Calculated properties

Ga3AlP4 in P-43m, interstitial B, an ordered alloy; r²SCAN with HSE06 band edges (remark: a lower state may be missing; a further charge may be stable); lowest stable charge -1 e
monoclinic WO3 in P2_1/c, Pd_i; r²SCAN with HSE06 band edges (remark: a further charge may be stable; a lower state may be missing; a charge may not be stable); lowest stable charge 0.00 e
3R-MoS2 in R3m, Pt_Mo; DD-RSH-CAM (remark: a charge may not be stable); lowest stable charge -2 e
monoclinic Al7BN8 in Cm, Au_i, alloy with ordered site occupancies; DD-RSH-CAM (remark: a lower state may be missing; the carriers may be the host's own; a charge may not be stable; a further charge may be stable; this method missed its lab check); lowest stable charge -3 e
ZrSiO4 in I41/amd, Mn on Si's site; DD-RSH-CAM (remark: this method missed its lab check); lowest stable charge -2 e
hexagonal MoTe2, La_Mo; r²SCAN+rVV10 with HSE06 band edges (remark: a charge may not be stable; this method missed its lab check); lowest stable charge -3 e
ferroelectric TaLiO3 in R3c, Pb_Ta; r²SCAN with HSE06 band edges (remark: a further charge may be stable; this method missed its lab check); lowest stable charge -3 e
rhombohedral TiBaO3, Mg_Ba; r²SCAN with HSE06 band edges (remark: a further charge may be stable); lowest stable charge 0.00 e
paratellurite (TeO2), Ir_Te; r²SCAN with HSE06 band edges (remark: a further charge may be stable; the carriers may be the host's own; a charge may not be stable); lowest stable charge -5 e
Ge4SeS3 in P-1, Cu on Ge's site, an ordered alloy, on the 2i site with 2 S + 1 Se neighbours at a mean 2.48 Å; r²SCAN+rVV10 with HSE06 band edges (remark: a charge may not be stable; this method missed its lab check); lowest stable charge -3 e